Simulation summary

1. Ag4CdGe2S7 (Cc), interstitial chlorine: the study of a defect (r2SCAN, against HSE06's band edges) ΔEf of the defect at midgap under optimal growth conditions for its formation 1.79 eV, ΔEf of the interstitial (EF at mid-gap, μ of the pure element) 0.59 eV
2. MgHg2S3 (Imm2), interstitial Ni: the study of a defect (r2SCAN+rVV10, against HSE06's band edges) ΔEf of the defect at midgap under optimal growth conditions for its formation 1.19 eV, ΔEf of the interstitial (EF at mid-gap, μ of the pure element) 0.65 eV
3. pyrochlore Sc2Si2O7 (Fd-3m), substitutional nitrogen impurity at the oxygen site: the study of a defect (r2SCAN, against HSE06's band edges) ΔEf of the defect at midgap under optimal growth conditions for its formation 1.80 eV
4. Cu2ZnSiTe2S2 (C2), substitutional nickel impurity at the silicon site: the study of a defect (r2SCAN, against HSE06's band edges) ΔEf of the defect at midgap under optimal growth conditions for its formation 1.30 eV